{"compound": "MgB4 (001) contacted by MnPd (101)", "method": "r2SCAN+rVV10 with HSE06 band edges", "remark": "this method failed a lab check: a barrier's change between two metals on one substrate", "n-SBH [eV]": 0.868, "p-SBH [eV]": -0.194}
{"compound": "Pt3Al on amorphous Al2O3", "method": "r2SCAN", "remark": "a learned potential made the glass", "Φ_m of the separated electrode [eV]": 4.95, "unrelaxed W_sep [J/m^2]": 1.53}
{"compound": "film of Co2Si (100) on CaGeN2 (100)", "method": "r2SCAN+rVV10", "closest atomic contact across the interface [Å]": 1.71, "interface dipole Δ [eV]": 0.520}
{"compound": "SrY2O4 (001)/tetragonal BaTiO3 (110) stack", "method": "r2SCAN+rVV10 with HSE06 band edges", "valence band step from the substrate to the film [eV]": -0.0827, "conduction band step from the substrate to the film [eV]": 1.93}
{"compound": "Ba2ZrS4 (001)/Ba3SiO5 (001) stack", "method": "r2SCAN+rVV10 with HSE06 band edges", "valence band step from the substrate to the film [eV]": -0.305, "conduction band step from the substrate to the film [eV]": -3.88}
{"compound": "P63/mmc Ti2InN(0001) on F-43m GaP(110)", "method": "r2SCAN+rVV10", "remark": "this method failed a lab check: work of separation", "W_sep [J/m^2]": 3.28}
{"compound": "CdZnTe2 (112) [zincblende (110)]/BaSnF6 (01-12) stack", "method": "r2SCAN+rVV10 with HSE06 band edges", "valence band step from the substrate to the film [eV]": 5.54, "conduction band step from the substrate to the film [eV]": -0.684}
{"compound": "film of orthorhombic SrZrO3 (001) on Ag2SO4 (011)", "method": "r2SCAN+rVV10", "W_sep [J/m^2]": 1.32, "closest atomic contact across the interface [Å]": 2.27, "interface dipole Δ [eV]": 0.306}
{"compound": "InAs (110)/CdGeAs2 (101) stack", "method": "r2SCAN+rVV10 with HSE06 band edges", "valence band step from the substrate to the film [eV]": -0.322, "conduction band step from the substrate to the film [eV]": -0.485}
{"compound": "film of ZrC (100) on Bi2Al4O9 (100), coincidence cell 3", "method": "r2SCAN+rVV10", "remark": "this method failed a lab check: work of separation", "W_sep [J/m^2]": 0.249}
{"compound": "Er/InAlP2 (001) interface", "method": "r2SCAN with HSE06 band edges", "remark": "this method failed a lab check: a barrier's change between two contacts on one III–V crystal; this method failed a lab check: a barrier's change between two nitrides or other such compounds on Si or Ge; 4f levels left out", "n-SBH [eV]": 0.661, "p-SBH [eV]": 1.57}
{"compound": "Zn0.4375Cd0.5625Se/MgS0.875Se0.125 on InP(001)", "method": "HSE06 with spin–orbit coupling", "conduction band step from the first layer to the second layer [eV]": 1.20, "valence band step from the second layer to the first layer [eV]": 1.16, "calculated band gap E_g of the first layer [eV]": 1.68, "calculated band gap E_g of the second layer [eV]": 4.05}
{"compound": "a-Si0.8Sc0.2O1.9 on GaN", "method": "r2SCAN", "remark": "a learned potential made the glass", "density of the dielectric [g/cm3]": 2.40, "high-frequency dielectric constant of the insulator": 2.38}
{"compound": "BiI3 (0001)/LaSeF (0001) stack", "method": "r2SCAN+rVV10 with HSE06 band edges", "valence band step from the substrate to the film [eV]": -2.21, "conduction band step from the substrate to the film [eV]": -2.66}
{"compound": "film of ZnSnSb2 (110) on YF3 (010)", "method": "r2SCAN+rVV10", "W_sep [J/m^2]": 0.293, "closest atomic contact across the interface [Å]": 2.61, "interface dipole Δ [eV]": -0.0161}
{"compound": "F-43m ZnTe(100) on P4/nmm AcOCl(001)", "method": "r2SCAN+rVV10", "W_sep [J/m^2]": 0.504, "closest atomic contact across the interface [Å]": 2.66, "interface dipole Δ [eV]": 0.405}
{"compound": "film of TiTc (111) on Cu (111)", "method": "r2SCAN+rVV10", "W_sep [J/m^2]": 3.51, "closest atomic contact across the interface [Å]": 2.42, "ΔΦ (film relative to the substrate) [eV]": -0.597}
{"compound": "PtTc on amorphous HfO2", "method": "r2SCAN", "remark": "a learned potential made the glass", "Φ_m of the separated electrode [eV]": 4.76, "unrelaxed W_sep [J/m^2]": 2.21}
{"compound": "monolayer WSSe (S side down) on Y(10-10)", "method": "r2SCAN+rVV10", "remark": "the sheet didn't stay whole", "unrelaxed work of adhesion [J/m^2]": 2.38, "interlayer spacing at the contact [Å]": 1.93, "WF of the contact [eV]": 3.49, "vacuum level (VL) shift due to the added sheet [eV]": 0.770}
{"compound": "GaFeMn", "space_group": "#62", "system": "(102) face", "method": "r2SCAN", "specific surface energy [J/m^2]": 1.76}
{"compound": "1L-HfNCl/1L-PtTeS", "method": "r2SCAN+rVV10", "interlayer binding energy per unit area [meV/Å^2]": 13.3, "d_int [Å]": 3.34, "interface dipole Δ [eV]": -0.125}
{"compound": "film of TaB (010) on Ta (110)", "method": "r2SCAN+rVV10", "W_sep [J/m^2]": 5.57, "closest atomic contact across the interface [Å]": 2.15, "ΔΦ (film relative to the substrate) [eV]": -0.0654}
{"compound": "LiBr (100)/trigonal Si3N4 (10-10) stack", "method": "r2SCAN+rVV10 with HSE06 band edges", "valence band step from the substrate to the film [eV]": -0.698, "conduction band step from the substrate to the film [eV]": -0.708}
{"compound": "SiC (110) (F-43m)/BaMg2P2 (0001) stack, coincidence cell 3", "method": "r2SCAN+rVV10 with HSE06 band edges", "valence band step from the substrate to the film [eV]": -0.0744, "conduction band step from the substrate to the film [eV]": 0.393}
{"compound": "In (101) coating on Ca-terminated orthorhombic perovskite-type CaZrO3 (010)", "method": "r2SCAN+rVV10", "remark": "this method failed a lab check: a work of adhesion's change between two substrates", "W_sep [J/m^2]": 0.740, "work of adhesion W_ad (at most 2γ_metal) [J/m^2]": 0.738, "equilibrium wetting angle θ_eq [°]": 64.7}
{"compound": "P63/mmc C(0001) on R-3m AgScO2(0001)", "method": "r2SCAN+rVV10", "remark": "this method failed a lab check: work of separation", "W_sep [J/m^2]": 0.634}
{"compound": "aluminum containing dissolved germanium at 600 kelvin", "method": "r2SCAN", "free energy of grain boundary segregation [eV]": -0.370, "grain boundary segregation energy for the lowest-energy site [eV]": -0.427, "volume change per solute atom [Å^3]": 1.99}
{"compound": "P63/mmc InGaO3(0001) on Fm-3m SrTe(100), fit 2", "method": "r2SCAN+rVV10 with HSE06 band edges", "valence band step from the substrate to the film [eV]": -3.75, "conduction band step from the substrate to the film [eV]": -2.65}
{"compound": "film of K2PtS2 (011) on TlSe (110)", "method": "r2SCAN+rVV10", "W_sep [J/m^2]": 0.396, "closest atomic contact across the interface [Å]": 3.10, "interface dipole Δ [eV]": -0.987}
{"compound": "Co (0001) coating on Hf-terminated orthorhombic perovskite-type SrHfO3 (101)", "method": "r2SCAN+rVV10", "remark": "this method failed a lab check: a work of adhesion's change between two substrates", "W_sep [J/m^2]": 1.60, "work of adhesion W_ad (at most 2γ_metal) [J/m^2]": 1.60, "equilibrium wetting angle θ_eq [°]": 112}
{"compound": "In2S3 (001) contacted by Nb (100)", "method": "r2SCAN+rVV10 with HSE06 band edges", "remark": "this method failed a lab check: a barrier's change between two metals on one substrate", "n-SBH [eV]": 0.100, "p-SBH [eV]": 1.83}
{"compound": "Pm-3m SrTiO3(110) on Pna21 MgSiN2(100)", "method": "r2SCAN+rVV10 with HSE06 band edges", "valence band step from the substrate to the film [eV]": -1.40, "conduction band step from the substrate to the film [eV]": -3.65}